Calculated properties

When BiNiO(AsO4) (P-1) is calculated with HSE06 (on a learned potential's structures, which DFT didn't relax again where its forces were small, with any size correction from that potential's own relaxations, and in HSE06's lattice), the migration barrier for interstitial Cu along the easiest path, by HSE06 is 0.75 eV.